tetragonal MoCo2Al (P4/mmm), on the lattice of NbCo2Al by DFT (PBE) -> density of states within about 0.2 eV of the Fermi level 0.589 states/eV per atom, mean Fermi velocity 3.347 10⁵ m/s